Sr2ScNbO6 in Amm2 by DFT (r2SCAN) → computed minimum direct energy gap 2.043 eV